Simulation summary

Formula, Space group, Theory, Result
SrAg4As2, P42/mnm, r²SCAN, shear modulus μ 30.2 GPa; Young's modulus 79.8 GPa; Poisson's ratio 0.32; mass density 7.70 g cm⁻³; bulk modulus under hydrostatic loading 74.3 GPa; universal anisotropy index (5G_V/GR + KV/KR − 6) 0.01
monobasic potassium phosphate, P-1, r²SCAN, n(O 2p) per atom summed over filled states 5.1; DOS-weighted average of E − E_VBM over occupied O 2p states -2.80 eV
La2Zn3InGa4, P-4m2, r²SCAN, N_4p(EF) of Ga in states/(eV·Ga atom) 0.27
Y2Rh12Si7, P-3, r²SCAN, DOS at EF 0.30 per eV per atom
Ca3AuGa3, C2/m, r²SCAN, "plasma energy ħω_p 3.11 eV; vF,rms 3.61 ×10⁵ m/s; ρ0λ product 19.9 ×10⁻¹⁶ Ω m²; lowest free-carrier plasma energy 2.43 eV; ħω_p (max) 3.94 eV; resistivity × MFP along the best axis 13.4 ×10⁻¹⁶ Ω m²"
Ag6UF12, R-3, r²SCAN, mean atoms-in-molecules (AIM) basin volume for Ag 19.7 Å3; mean atoms-in-molecules (AIM) basin volume for U 15.6 Å3; mean atoms-in-molecules (AIM) basin volume for F 14.6 Å3
CaLa2Cu2Zn2Si4, Immm, r²SCAN, Vzz at the Zn nucleus -3.14 ×10²¹ V/m²; η of the EFG at Zn 0.29; magnitude of CQ(Zn) 9.26 MHz; highest nuclear quadrupole resonance frequency of zinc 2.73 MHz
Zr2Pd9In, P4/mmm, r²SCAN, average interband dielectric loss factor ε″ over the 800–2500 nm band 20